Calculated properties

[PBEsol] single Co adatom at a triangular-microfacet step edge (B step) on the (111) face of Rh: nearest-neighbour distance to Rh at the foot of the step = 2.40 Å, Bader charge at the foot of the step = 0.31 e, absolute Hirshfeld spin magnetic moment at the base of the step = 2.07 μ_B